the gas-phase dissociation B2(OH)4 → HOB(OH)B(O)OH + H (parent molecule: tetrahydroxydiboron) was studied in r2SCAN-D4//ωB97X-D3(BJ) (remark: not checked against measurements), where its bond dissociation energy D_0 equals 4.18 eV. Within r2SCAN-D4//ωB97X-D3(BJ), the dissociation of gaseous Sb(CF3) into Sb and CF3 (remark: not checked against measurements) is found to have a bond dissociation energy D_0 of 1.96 eV. Within ωB97M-V//ωB97X-D3(BJ), the gas-phase dissociation LuI3 → LuI2 + I (remark: not checked against measurements) is found to have a bond dissociation energy D_0 of 3.72 eV. cleavage of the TiCl(NH2)–Cl bond in gas-phase TiCl2(NH2) was studied in r2SCAN-D4//ωB97X-D3(BJ) (remark: not checked against measurements), where its bond dissociation energy D_0 equals 4.97 eV.